DFT results

(121)-oriented BaCs2Te2 surface (Ibam, no. 72) by r2SCAN+rVV10 → surface energy σ 0.25 J m-2
AlO4Os (P2_1/c, no. 14) by DFT (r2SCAN) → magnetization M 0.00 μB per atom
Ca7Pm5Tl2Sn2N4 (P2/m) by r2SCAN+rVV10 → volumetric mass density 5.98 g/cc, energy above the convex hull of competing phases 12 meV/atom, N(EF) 0.38 per eV per atom
Mn3Sb2 (P-4m2) by DFT (r2SCAN) → formation energy -0.12 eV/atom
N6Nb4Zr (P6_322, no. 182), without spin polarization by DFT (r2SCAN) → shear modulus 179 GPa, Young's modulus of elasticity 442 GPa
K5Te12Ti6 (P1, no. 1) by r2SCAN+rVV10 (remark: the magnetic order is undecided) → largest local moment 0.90 Bohr magnetons, Js 0.07 T
Fe4O7Sr (P-31m, no. 162) by r2SCAN+U → largest local moment 3.92 Bohr magnetons, Js 0.00 T, min(E_non-FM) − EFM -223 meV per magnetic atom
O6RuY2 (P-1, no. 2) by DFT (r2SCAN) → largest local moment 0.89 Bohr magnetons, Js 0.00 T, min(E_non-FM) − EFM -14 meV per magnetic atom
In4Si (P-3m1, no. 164) by DFT (r2SCAN) → cell volume per atom 25.9 Å3/atom
Sr3Te5W (P-1, no. 2) by r2SCAN+rVV10 → cell volume per atom 33.5 Å3/atom
OTl2Y (P4/nmm, no. 129) by DFT (r2SCAN) → volumetric mass density 9.61 g/cc, cohesive energy per atom 4.47 eV/atom, N(EF) 0.277 per eV per atom
B3NO6 (C2) by DFT (r2SCAN) → cell volume per atom 21.4 Å3/atom